We ran rev-vdW-DF2//r2SCAN+rVV10 on the reaction HI(g) → I(surface) + 1/2 H2(g) on silicon (111) surface, initially bare with a (2×2) adatom and rest-atom structure, with 5.2 × 10¹⁴ I atoms/cm² adsorbed (1.53 nm² cell) (remark: r2SCAN+rVV10 missed its lab check on metals; a rebuilt layer, which a real surface needn't reach) and found that its average reaction energy from zero to this coverage is -1.81 eV.